Computed values

When the gas-phase reaction AlH2Me → AlHMe + H is calculated with a collision-limit estimate on ωB97M(2)//PBE0-D3(BJ) (remark: not checked against measurements), the upper limit of log10 k∞ (k∞ in s⁻¹) at 200 °C is -22.8, the upper limit of log10 k∞ (k∞ in s⁻¹) at 300 °C is -15.9 and the upper limit of log10 k∞ (k∞ in s⁻¹) at 400 °C is -11.1.